We ran r2SCAN+rVV10 on Al-substituted polar orthorhombic Hf0.5Zr0.5O2 with Al on 6.25% of cation sites and 1.56% of the O sites vacant to compensate it ((001) film, -2% epitaxial strain, one Hf15Zr15Al2O63 SQS supercell) and found that its average Bader charge per Al atom is 2.60 e, its average Bader charge per Hf atom is 2.72 e, its average Bader charge per Zr atom is 2.68 e and its average Bader charge per O atom is -1.37 e.

We ran r2SCAN+rVV10 on layered hexagonal phase of AlN containing magnesium at 16.7% and tantalum at 8.33% of the cation sites, constrained to stay flat (-3% biaxial strain relative to the wurtzite phase's (0001) plane, one Al36Mg8Ta4N48 SQS cell) and found that its average Bader charge per Al atom is 2.52 e, its average Bader charge per Mg atom is 1.69 e, its average Bader charge per Ta atom is 2.51 e and its average Bader charge per N atom is -2.38 e.

We ran r2SCAN+rVV10 on NaCl-type Al0.75Sc0.25N with Ti on 12.5% of cation sites, compensated by 4.17% cation-site vacancies (no applied stress, one SQS realization with cell contents Al28Sc12Ti6N48) and found that its average Bader charge per Al atom is 2.53 e, its average Bader charge per Sc atom is 1.89 e, its average Bader charge per Ti atom is 2.08 e and its average Bader charge per N atom is -2.21 e.

We ran r2SCAN+rVV10 on Gd-substituted Al0.75Sc0.25N in the rocksalt structure (Gd cation-site fraction 4.17%) (no applied stress, one SQS realization with cell contents Al34Sc12Gd2N48) and found that its average Bader charge per Al atom is 2.52 e, its average Bader charge per Sc atom is 1.89 e, its average Bader charge per Gd atom is 1.87 e and its average Bader charge per N atom is -2.34 e.

We ran r2SCAN+rVV10 on wurtzite AlN with silicon substituted on 6.25% of cation sites and a compensating cation-vacancy concentration of 2.08% of cation sites ((0001) film, 0% epitaxial strain, one Al44Si3N48 SQS supercell) and found that its average Bader charge per Al atom is 2.50 e, its average Bader charge per Si atom is 3.16 e and its average Bader charge per N atom is -2.49 e.

We ran r2SCAN+rVV10 on La-doped layered hexagonal AlN (16.7% of cation sites, layers held flat) (+3% biaxial strain relative to the wurtzite phase's (0001) plane, one Al40La8N48 SQS cell) and found that its average Bader charge per Al atom is 2.49 e, its average Bader charge per La atom is 1.81 e and its average Bader charge per N atom is -2.38 e.

When nonpolar layered hexagonal AlN with its layers held flat and calcium substituting for 8.33% of the cations and oxygen for 8.33% of the anions (no applied stress, one SQS realization with cell contents Al44Ca4N44O4) is calculated with r2SCAN+rVV10, the average Bader charge per Al atom is 2.52 e, the average Bader charge per Ca atom is 1.42 e, the average Bader charge per N atom is -2.49 e and the average Bader charge per O atom is -1.73 e.

When sphalerite-type AlN with Sc occupying 4.17% of the cation sublattice (no applied stress, one SQS realization with cell contents Al46Sc2N48) is calculated with r2SCAN+rVV10, the average Bader charge per Al atom is 2.49 e, the average Bader charge per Sc atom is 1.87 e and the average Bader charge per N atom is -2.46 e.

When zinc blende AlN with B on 12.5% of the cation sites (stress-free, one quasi-random Al42B6N48 cell) is calculated with r2SCAN+rVV10, the average Bader charge per Al atom is 2.49 e, the average Bader charge per B atom is 2.18 e and the average Bader charge per N atom is -2.45 e.

When In-doped layered hexagonal AlN (16.7% of cation sites, layers held flat) (-2% biaxial strain relative to the wurtzite phase's (0001) plane, one Al40In8N48 SQS cell) is calculated with r2SCAN+rVV10, the average Bader charge per Al atom is 2.51 e, the average Bader charge per In atom is 1.62 e and the average Bader charge per N atom is -2.36 e.

When wurtzite AlN with Zn on 8.33% of the cation sites and Ta on 4.17% of the cation sites (stress-free, one quasi-random Al42Zn4Ta2N48 cell) is calculated with r2SCAN+rVV10, the average Bader charge per Al atom is 2.50 e, the average Bader charge per Zn atom is 1.10 e, the average Bader charge per Ta atom is 2.51 e and the average Bader charge per N atom is -2.38 e.

When rock salt AlN with Ca on 25% of the cation sites and Zr on 25% of the cation sites (stress-free, one quasi-random Al24Ca12Zr12N48 cell) is calculated with r2SCAN+rVV10, the average Bader charge per Al atom is 2.49 e, the average Bader charge per Zr atom is 2.34 e, the average Bader charge per Ca atom is 1.42 e and the average Bader charge per N atom is -2.18 e.

We ran r2SCAN+rVV10 on polar orthorhombic (Pca21) HfO2 with Al on 6.25% of the cation sites and compensating vacancies on 1.56% of the O sites ((001) film at -1% biaxial strain, one quasi-random Hf30Al2O63 cell) and found that its average Bader charge per Al atom is 2.60 e, its average Bader charge per Hf atom is 2.72 e and its average Bader charge per O atom is -1.38 e.

We ran r2SCAN+rVV10 on AlN (wurtzite), Mg content 25% and Ta content 12.5% of cation sites (no applied stress, one SQS realization with cell contents Al30Mg12Ta6N48) and found that its average Bader charge per Al atom is 2.49 e, its average Bader charge per Ta atom is 2.51 e, its average Bader charge per Mg atom is 1.70 e and its average Bader charge per N atom is -2.30 e.

When O-doped wurtzite AlN with O on 6.25% of anion sites and charge-compensating vacancies on 2.08% of cation sites (variable-cell relaxation to zero stress, Al47N45O3 supercell) is calculated with r2SCAN+rVV10, the average Bader charge per Al atom is 2.50 e, the average Bader charge per N atom is -2.50 e and the average Bader charge per O atom is -1.75 e.

We ran r2SCAN+rVV10 on AlN (wurtzite), Mg content 8.33% and Ta content 4.17% of cation sites (no applied stress, one SQS realization with cell contents Al42Mg4Ta2N48) and found that its average Bader charge per Al atom is 2.50 e, its average Bader charge per Mg atom is 1.70 e, its average Bader charge per Ta atom is 2.51 e and its average Bader charge per N atom is -2.43 e.

We ran r2SCAN+rVV10 on layered hexagonal Al0.75Sc0.25N, held flat, with Ti substituted on 18.8% of cation sites and 6.25% of cation sites left vacant for charge compensation (no applied stress, one SQS realization with cell contents Al24Sc12Ti9N48) and found that its average Bader charge per Al atom is 2.51 e, its average Bader charge per Ti atom is 2.05 e, its average Bader charge per Sc atom is 1.88 e and its average Bader charge per N atom is -2.11 e.

We ran r2SCAN+rVV10 on wurtzite Al0.75Sc0.25N with La on 16.7% of the cation sites ((0001) film at -1% biaxial strain, one quasi-random Al28Sc12La8N48 cell) and found that its average Bader charge per Al atom is 2.48 e, its average Bader charge per La atom is 1.79 e, its average Bader charge per Sc atom is 1.88 e and its average Bader charge per N atom is -2.21 e.

When layered hexagonal (held flat) AlN with Mg on 25% of the cation sites and Mo on 8.33% of the cation sites (stress-free, one quasi-random Al32Mg12Mo4N48 cell) is calculated with r2SCAN+rVV10, the average Bader charge per Al atom is 2.52 e, the average Bader charge per Mo atom is 2.23 e, the average Bader charge per Mg atom is 1.71 e and the average Bader charge per N atom is -2.29 e.

We ran r2SCAN+rVV10 on rock salt AlN with Zn on 8.33% of the cation sites and Zr on 8.33% of the cation sites (stress-free, one quasi-random Al40Zn4Zr4N48 cell) and found that its average Bader charge per Al atom is 2.54 e, its average Bader charge per Zr atom is 2.37 e, its average Bader charge per Zn atom is 1.19 e and its average Bader charge per N atom is -2.41 e.

When antipolar orthorhombic (Pbca) ZrO2 with Al on 12.5% of the cation sites, Ti on 6.25% of the cation sites and compensating vacancies on 3.12% of the O sites (stress-free, one quasi-random Zr26Al4Ti2O62 cell) is calculated with r2SCAN+rVV10, the average Bader charge per Al atom is 2.59 e, the average Bader charge per Zr atom is 2.69 e, the average Bader charge per Ti atom is 2.31 e and the average Bader charge per O atom is -1.37 e.

When Al/V co-substituted HfO2 (monoclinic, P21/c) with cation fractions of 6.25% and 6.25%, respectively (no applied stress, one SQS realization with cell contents Hf28Al2V2O64) is calculated with r2SCAN+rVV10, the average Bader charge per Al atom is 2.59 e, the average Bader charge per Hf atom is 2.72 e, the average Bader charge per V atom is 2.37 e and the average Bader charge per O atom is -1.35 e.

When B1-phase AlN with Mg occupying 25% and Si occupying 25% of cation sites (no applied stress, one SQS realization with cell contents Al24Mg12Si12N48) is calculated with r2SCAN+rVV10, the average Bader charge per Al atom is 2.54 e, the average Bader charge per Si atom is 3.13 e, the average Bader charge per Mg atom is 1.71 e and the average Bader charge per N atom is -2.48 e.

When Al-substituted polar orthorhombic ZrO2 with Al on 6.25% of cation sites and 1.56% of the O sites vacant to compensate it (in-plane lattice fixed to the polar phase's (001) plane at -3% biaxial strain, most stable orientation of this phase, one Zr30Al2O63 special quasirandom structure) is calculated with r2SCAN+rVV10, the average Bader charge per Al atom is 2.59 e, the average Bader charge per Zr atom is 2.68 e and the average Bader charge per O atom is -1.36 e.

When rock salt AlN with Hf on 18.8% of the cation sites and compensating vacancies on 6.25% of the cation sites (stress-free, one quasi-random Al36Hf9N48 cell) is calculated with r2SCAN+rVV10, the average Bader charge per Al atom is 2.53 e, the average Bader charge per Hf atom is 2.40 e and the average Bader charge per N atom is -2.35 e.

We ran r2SCAN+rVV10 on nonpolar layered hexagonal AlN with its layers held flat and beryllium substituting for 2.08% of the cations and oxygen for 2.08% of the anions (no applied stress, one SQS realization with cell contents Al47BeN47O) and found that its average Bader charge per Al atom is 2.53 e, its average Bader charge per Be atom is 1.75 e, its average Bader charge per N atom is -2.53 e and its average Bader charge per O atom is -1.78 e.

When Al,Ce-codoped t-HfO2 (P42/nmc) with 6.25% Al and 3.12% Ce on the cation sublattice and 1.56% of O sites vacant for charge compensation (no applied stress, one SQS realization with cell contents Hf29Al2CeO63) is calculated with r2SCAN+rVV10 (remark: the tetragonal cell is distorted, and is tetragonal only on average), the average Bader charge per Al atom is 2.58 e, the average Bader charge per Hf atom is 2.73 e, the average Bader charge per Ce atom is 2.42 e and the average Bader charge per O atom is -1.38 e.

We ran r2SCAN+rVV10 on B1-phase AlN with Zn occupying 25% and W occupying 8.33% of cation sites (no applied stress, one SQS realization with cell contents Al32Zn12W4N48) and found that its average Bader charge per Al atom is 2.54 e, its average Bader charge per Zn atom is 1.21 e, its average Bader charge per W atom is 2.64 e and its average Bader charge per N atom is -2.21 e.

When wurtzite Al0.75Sc0.25N doped with Mg on 12.5% of cation sites and charge-compensated by vacancies on 4.17% of the N sites (no applied stress, one SQS realization with cell contents Al30Sc12Mg6N46) is calculated with r2SCAN+rVV10, the average Bader charge per Al atom is 2.49 e, the average Bader charge per Mg atom is 1.68 e, the average Bader charge per Sc atom is 1.88 e and the average Bader charge per N atom is -2.33 e.

When sphalerite-type AlN with Cr occupying 33.3% of the cation sublattice (no applied stress, one SQS realization with cell contents Al32Cr16N48) is calculated with r2SCAN+rVV10 (remark: an electronic state is unsure), the average Bader charge per Al atom is 2.49 e, the average Bader charge per Cr atom is 1.52 e and the average Bader charge per N atom is -2.17 e.

When layered hexagonal phase of AlN containing strontium at 4.17% and tin at 4.17% of the cation sites, constrained to stay flat (no applied stress, one SQS realization with cell contents Al44Sr2Sn2N48) is calculated with r2SCAN+rVV10, the average Bader charge per Al atom is 2.52 e, the average Bader charge per Sr atom is 1.36 e, the average Bader charge per Sn atom is 2.15 e and the average Bader charge per N atom is -2.46 e.

When sphalerite-type AlN with Cr occupying 41.7% of the cation sublattice (no applied stress, one SQS realization with cell contents Al28Cr20N48) is calculated with r2SCAN+rVV10 (remark: an electronic state is unsure), the average Bader charge per Al atom is 2.49 e, the average Bader charge per Cr atom is 1.51 e and the average Bader charge per N atom is -2.08 e.